Calculated properties

1. tetragonal PbVO$_{3}$, under biaxial strain of +0.8% in the (110) plane: PET-OMat-S (machine-learned potential) total energy per atom referenced to zero strain 0.789 meV atom⁻¹, average in-plane stress (tensile positive) 1.059 GPa